Task: estimate the SevenNet-l3i5 (machine-learned potential) result for Pb substituting for In in PdNiIn4 (Fmmm) (1 in 16).
Answer: substitutional energy 0.5 eV

Q: What does HSE give for a substitutional platinum impurity at the tin site (Pt_Sn) in 4H-tin disulfide (1 out of 8) (remark: doubtful: it includes the strain energy of another functional's geometry)?
A: The substitutional energy is -0.2 eV.